As measured, KHF2 (I4/mcm) has a formation enthalpy of -930.9 kJ/mol (tetragonal, 298 K). When KHF2 in I4/mcm is calculated with PBE (remark: doubtful: it includes the strain energy of another functional's geometry), the heat of formation is -2.3 eV per atom.

When a free-standing 2D crystal of BiSc3Se2Te4 is calculated with PBE+SOC (remark: doubtful: it includes the strain energy of another functional's geometry), the heat of formation is -1.0 eV per atom.